single oxygen vacancy with an added NH unit near the amorphous HfO2/amorphous In2O3 heterointerface, 5.4 Å into the a-HfO2 from interface 1 by HISS (remark: one site in one model; shallow levels aren't counted; the passivant doesn't stay bonded at the defect; the defect moves or rebonds away from this site; a nearby site is lower; a lower state of another sort isn't counted; includes a wider rearrangement of the stack; a more oxidized form may be more stable; its depth differs with its charge) => energetically favored charge state with the Fermi level at the top of the valence band of amorphous In2O3 6 e